Simulation summary

- Cu3Au-type PtNi3: BEEF-vdW DOS within ~0.4 eV of E_F 1.492 states/eV per atom, near-E_F spin polarization -60.90 %, largest atomic spin magnetic moment 0.728 μB
- tetragonal Cu2PdSn (No. 123): PBEsol DOS within ~0.4 eV of E_F 0.390 states/eV per atom, polycrystalline shear modulus in the Voigt-Reuss-Hill approximation 45.27 GPa, E_VRH 123.3 GPa, ω_max(Γ) of the simulation cell 223.3 cm^-1, Pd3Sn–Cu3Sn mixing energy (Pm-3m endmembers as reference) -30.27 meV atom⁻¹, isotropic Poisson ratio (VRH) 0.362
- orthorhombic NbVMo2Se8 (No. 25): rVV10 DOS within ~0.4 eV of E_F 0.583 states/eV per atom, near-E_F spin polarization -6.66 %, polycrystalline shear modulus in the Voigt-Reuss-Hill approximation 24.75 GPa, E_VRH 63.26 GPa, largest atomic spin magnetic moment 0.535 μB, isotropic Poisson ratio (VRH) 0.278
- Ge5C (Imm2): GFN1-xTB (tight binding) DOS within ~0.4 eV of E_F 0.068 states/eV per atom, ω_max(Γ) of the simulation cell 483.3 cm^-1
- monoclinic La3YSc2Se3S3 (No. 8), same cell size and shape as La3YLu2Se3S3: HSE06 DOS within ~0.4 eV of E_F 0.370 states/eV per atom
- cubic Nb6BiSb (No. 200): HSEsol DOS within ~0.4 eV of E_F 0.344 states/eV per atom
- orthorhombic NiAl2 (No. 71): r²SCAN+rVV10 DOS within ~0.4 eV of E_F 0.316 states/eV per atom
- orthorhombic Mg2CdIr9 (No. 44): mBEEF DOS within ~0.4 eV of E_F 0.552 states/eV per atom, MgIr3–CdIr3 mixing energy (Imm2 endmembers as reference) -6.789 meV atom⁻¹
- tetragonal RbK3In4Pb2Sn2 (No. 107): HSE06 (remark: doubtful) DOS within ~0.4 eV of E_F 0.205 states/eV per atom
- cubic MgMo2O4 (No. 227): BLYP DOS within ~0.4 eV of E_F 0.543 states/eV per atom
- tetragonal NaLaVO4 (No. 129), uniaxial [001] strain of -2.25%, laterally clamped: optB88-vdW (remark: not the ground state) DOS within ~0.4 eV of E_F 0.414 states/eV per atom, near-E_F spin polarization 66.80 %, largest atomic spin magnetic moment 0.764 μB
- orthorhombic Zr6Ta3Ir2Rh (No. 65), +2.25% equibiaxial strain in (100): r2SCAN DOS within ~0.4 eV of E_F 0.835 states/eV per atom, ΔE vs. the undeformed cell 13.29 meV atom⁻¹, average in-plane stress (σ_xx + σ_yy)/2 (tensile > 0) 4.835 GPa
- tetragonal ordered Sn0.5Ge0.4Si0.1 (No. 82): PBEsol DOS within ~0.4 eV of E_F 0.055 states/eV per atom, polycrystalline shear modulus in the Voigt-Reuss-Hill approximation 32.53 GPa, E_VRH 81.31 GPa, c11 91.62 GPa, c12 32.39 GPa, c13 38.59 GPa
- orthorhombic Ga6PNSb4 (No. 21): PBEsol DOS within ~0.4 eV of E_F 0.207 states/eV per atom, polycrystalline shear modulus in the Voigt-Reuss-Hill approximation 28.60 GPa, E_VRH 74.80 GPa, ω_max(Γ) of the simulation cell 434.0 cm^-1, Ga3NSb2–Ga3PSb2 mixing energy (I-4m2 endmembers as reference) -18.29 meV atom⁻¹, isotropic Poisson ratio (VRH) 0.308
- CaAuLi (Cm): r2SCAN DOS within ~0.4 eV of E_F 0.457 states/eV per atom
- Ti2ZnAl3 (P63/mmc): HSE06 DOS within ~0.4 eV of E_F 0.446 states/eV per atom, polycrystalline shear modulus in the Voigt-Reuss-Hill approximation 94.21 GPa, E_VRH 224.0 GPa, c11 251.8 GPa, c12 45.82 GPa, c13 57.41 GPa